DFT results

orthorhombic Ni₂Pt₃Ge₂Si₃ [Cmmm], 8 GPa; PBE; density of electronic states g(E) within roughly 0.2 eV on either side of the Fermi level: 0.412 states/eV per atom
tetragonal NbZr₂Hf₂N₅ [I4/mmm], biaxially strained by +2% in the (110) plane; optB88-vdW; calculated energy band gap: 0.00 eV